InGaZnO4 quenched into the amorphous state at 3 K ps⁻¹, O atom (bonded to 1 Ga and 2 Zn; 3.06 Å from the defect) at an O vacancy (charge 0; the missing O was bonded to 3 In; nearest metals In at 1.9 Å, In at 2.0 Å, In at 2.1 Å, Zn at 2.9 Å and Ga at 3.4 Å) / LAK on r²SCAN geometries (remark: such values missed their lab check; a learned potential made the glass) / quadrupole coupling C_Q of ¹⁷O: 4.81 MHz